Simulation summary

- Ca1 P2 Pd2 (P2/m): MS1 DOS within ~0.4 eV of EF 0.343 states/eV per atom
- Ge1 Si1 Sn2 (Cm), neutral germanium monovacancy (next to 4 Sn), periodic cell with 24 atoms: r²SCAN DOS within ~0.4 eV of EF 0.191 states/eV per atom
- Mn1 P1 Pd1 (P31m), neutral phosphorus monovacancy (3-fold site), periodic cell with 27 atoms: r²SCAN DOS within ~0.4 eV of EF 0.555 states/eV per atom, spin polarization ratio near the Fermi energy -21.35 %, total magnetic moment per cell 28.7 μB, maximum local spin moment 3.689 μB
- Au (C2/m), substitutional copper (site 2 of 2), substitution level 1/27: r²SCAN (remark: doubtful) DOS within ~0.4 eV of EF 0.238 states/eV per atom
- Ge2 Pt1 (Pnnm): r²SCAN DOS within ~0.4 eV of EF 0.369 states/eV per atom
- Ga1 Ge4 Rh3 Y2 (P-4m2), neutral gallium-on-rhodium antisite (4-fold site), periodic cell with 30 atoms: HISS DOS within ~0.4 eV of EF 0.301 states/eV per atom
- Mg14 Sb1 Si1 (P-6m2): vdW-DF-cx DOS within ~0.4 eV of EF 0.358 states/eV per atom
- S7 Ta2 Te1 W2 (P1), scandium incorporated on the tantalum sublattice (4-fold site), substitution level 1/4: rVV10 (remark: doubtful: it relaxed to a cell whose proportions differ from the given one's by over 8%) DOS within ~0.4 eV of EF 0.479 states/eV per atom
- C1 N3 Nb3 Ti1 (Pm-3m): r²SCAN DOS within ~0.4 eV of EF 0.452 states/eV per atom
- famatinite Cu3SbS4 (I-42m), P substituting for Sb, 1 in 4: rev-vdW-DF2 DOS within ~0.4 eV of EF 0.243 states/eV per atom
- Ti3AuN2 (P63/mmc): r2SCAN+SOC DOS within ~0.4 eV of EF 0.541 states/eV per atom
- C4 Hf4 Nb1 (I4/m), neutral carbon monovacancy, periodic cell with 36 atoms: r2SCAN+D3(BJ)-ATM DOS within ~0.4 eV of EF 0.386 states/eV per atom